{"compound": "Nb2 Ni1", "space_group": "I4/mcm, #140", "method": "DFT-r2SCAN", "V/N [Å³ per atom]": 16}
{"compound": "Mg1 Ru2 Ta1", "space_group": "Fm-3m, #225", "method": "DFT (LDA)", "V/N [Å³ per atom]": 14}
{"compound": "YInGa2N4", "space_group": "I-4", "system": "-1.2% biaxial strain in the (001) plane", "method": "PET-OMat-S (machine-learned potential)", "V/N [Å³ per atom]": 14}
{"compound": "Ga4In2N2SbAs3", "space_group": "P1", "method": "DFT-PBEsol", "V/N [Å³ per atom]": 21}